Computed values

r²SCAN run on sodium metaantimonite (space group C2/c, #15) finished: V/N = 15.5 Å³ per atom
r2SCAN+D4 run on LiH2SI (space group Pmma) finished: V/N = 19.7 Å³ per atom